First-principles data

PBEsol gives CGe2Si2 (R3m) a Debye temperature from elastic constants of 426.4 K. r2SCAN predicts that NiAs-type PtSn (P63/mmc) ((11-20) biaxial strain, ε = -0.8%) has a lowest zone-center optical phonon frequency (negative if imaginary) of 73.43 cm-1. r2SCAN gives Y3PtZn2 (P4/mmm) a volume of 22.1 Å³/atom. HSE06 predicts that WMoRu3Ir3 (Amm2) has a ΔHf of -0.34 eV/atom.